Simulation summary

Task: estimate the r2SCAN meta-GGA result for C16 Zr$_{2}$Fe(101) surface (film thickness 4.2 Å).
Answer: surface energy γ 1.79 J/m^2

Task: estimate the r2SCAN+D3(BJ) result for ScAsSe2Te [R3m].
Answer: effective mass of electrons 0.16 m_0

Q: What does GGA-PBEsol give for Ga$_{4}$AlAs$_{5}$ [Cm] (remark: doubtful: it relaxed to a cell whose proportions differ from the given one's by over 8%)?
A: The formation energy is -0.33 eV atom⁻¹.

Q: What does DFT-LDA give for NaSn$_{3}$ [Pm$\bar{3}$m]?
A: The density of states within about 0.4 eV of the Fermi energy is 0.457 states/eV per atom.

Q: What does PET-OMAD-S (machine-learned potential) give for Ta$_{3}$Nb$_{2}$VN$_{6}$ [P321]?
A: The average volume per atom is 11.0 Å3/atom.

Q: What does GGA-PBEsol give for Ca$_{2}$Mg$_{2}$OF$_{6}$ [Pmmn] (remark: doubtful)?
A: The direction-averaged hole mass m$_{h}$ (harmonic mean) is 8.236 m_0.

Q: What does MACE-MPA-0 (machine-learned potential) give for SrZn$_{2}$AsSb [P3m1]?
A: The average volume per atom is 25.5 Å3/atom.

Task: estimate the PBE+D3(BJ) result for SbNbN2Cl2 [R3m].
Answer: a 3.551 Å, lattice parameter c 28.59 Å, calculated density 5.005 g/cm³, average nearest-neighbor distance ⟨d$_{NN}$⟩ 2.316 Å and average interlayer spacing 9.529 Å

Task: estimate the rev-vdW-DF2 result for Ta2W4CN5 [Cm].
Answer: formation energy -0.60 eV atom⁻¹

Q: What does DFT-LDA give for a thin (10$\bar{1}$0)-oriented layer of Ag$_{3}$In (approx. thickness 8 Å, Au instead of the outermost In) (remark: doubtful)?
A: The density of states within about 0.2 eV of the Fermi energy is 0.321 states/eV per atom.

Task: estimate the r2SCAN+D3(BJ)-ATM result for the (11-20) surface of Ga3Al2P4As [R3m] (5.9 Å film) (remark: doubtful: it includes the strain energy of another functional's geometry).
Answer: surface energy γ 1.08 J/m^2

Q: What does PBE+D3(BJ) give for Hf$_{3}$ZrS$_{4}$Se$_{4}$ [P3m1]?
A: The formation energy is -1.51 eV atom⁻¹.

Q: What does GGA-PBEsol give for the (100) surface of scrutinyite (PbO$_{2}$) (film thickness 10.1 Å)?
A: The surface energy γ is 1.17 J/m^2.

Q: What does Stillinger-Weber (force field) give for CdZnSeTe [P3m1]?
A: The average volume per atom is 27.8 Å3/atom.

Task: estimate the r2SCAN+rVV10 result for Nb$_{3}$B$_{2}$(100) surface [P4/mbm] (film thickness 9.3 Å) (remark: doubtful: it includes the strain energy of another functional's geometry).
Answer: surface energy γ 3.50 J/m^2

Q: What does GGA-PBE give for silver on the ruthenium site (AgRu) (8-fold site) in Ru$_{3}$Ga$_{4}$ [C2/m] (doped with 6.67% silver and biaxially strained by -0.5% in the (100) plane)?
A: The density of states within about 0.4 eV of the Fermi energy is 0.684 states/eV per atom.

Q: What does GGA-PBE give for SiSn [Pm]?
A: The formation energy is 0.17 eV atom⁻¹.

Task: estimate the GGA-PBEsol result for hexagonal La$_{2}$O$_{2}$S.
Answer: a 4.020 Å and lattice parameter c 6.876 Å
As measured, it has a = 4.051, c = 6.943 Å (A-type rare earth oxide).

Task: estimate the GGA-PBE result for CoNiSi$_{4}$(100) surface [P4/nmm] (film thickness 5.7 Å).
Answer: average nearest-neighbor distance ⟨d$_{NN}$⟩ 2.308 Å, height difference between the highest and lowest nuclei in the film 3.895 Å and shortest interatomic distance 2.279 Å

Task: estimate the GGA-PBE result for the (100) surface of HfSnO4 [Cmmm] (10.1 Å film) (remark: doubtful: it includes the strain energy of another functional's geometry).
Answer: surface energy γ 1.04 J/m^2

Q: What does PET-OMAD-S (machine-learned potential) give for the (100) surface of Ru2GeSi [Pmn21] (8.9 Å film)?
A: The surface energy γ is 2.11 J/m^2.

Task: estimate the AM05 result for silver on the platinum site (AgPt) in PdPtSi$_{2}$ [P2$_{1}$/m] (12.5% Ag doping).
Answer: density of states within about 0.4 eV of the Fermi energy 0.269 states/eV per atom

Q: What does WC give for Mn substituting for Sc (site 2 of 2) in ScAlO3 [R3] (1 in 8)?
A: The calculated largest gap near E$_{F}$ is 1.342 eV and the calculated energy gap between occupied and unoccupied states is 0.644 eV.

Task: estimate the r2SCAN+rVV10 result for phosphorus on the selenium site (PSe) (site 2 of 5) in Mo$_{4}$Se$_{5}$S$_{3}$ [Cm] (10% P doping).
Answer: calculated largest gap near E$_{F}$ 0.391 eV and calculated energy gap between occupied and unoccupied states 0.000 eV

Q: What does GGA-PBE give for a neutral O vacancy defect in BiLi6O6Rb [R-3m, #166] (28-atom simulation cell)?
A: The mean radial displacement of the defect's first coordination shell (positive outward) is 0.240 Å and the largest host-atom relaxation distance is 0.412 Å.

Q: What does GGA-PBE give for molybdenum on the tungsten site (MoW) in Nb$_{3}$W [Fm$\bar{3}$m] (substitution level 1/8)?
A: The density of states within about 0.4 eV of the Fermi energy is 1.038 states/eV per atom.

Task: estimate the GGA-PBEsol result for Na2FeZnAs2 [P-4m2] (remark: not the ground state).
Answer: total magnetic moment per atom 0.50 μ_B/atom

Task: estimate the GGA-PBE result for niobium on the hafnium site (NbHf) (site 1 of 2) in Hf$_{3}$ZrO$_{8}$ [Amm2] (substitution level 1/6).
Answer: M$_{tot}$ per cell 1 μB and largest local spin magnetic moment μ$_{spin}$ 0.455 μB

Task: estimate the r2SCAN meta-GGA result for YSc2InN4 [R-3m].
Answer: calculated largest gap near E$_{F}$ 1.103 eV and calculated energy gap between occupied and unoccupied states 1.103 eV

Task: estimate the optB88-vdW result for a neutral interstitial hydrogen atom (H$_{\mathrm{i}}$) in Ge (32-atom supercell).
Answer: density of states within about 0.4 eV of the Fermi energy 0.130 states/eV per atom

Q: What does GGA-PBEsol give for MgSc [C2/m]?
A: The density of states within about 0.4 eV of the Fermi energy is 1.290 states/eV per atom and the alloy formation energy referenced to the P63/mmc phases of scandium and magnesium is 13.60 meV per atom.

Q: What does PBE+D4 give for rock-salt LaSe(001) surface (film thickness 12.2 Å)?
A: The vacuum work function is 2.52 eV.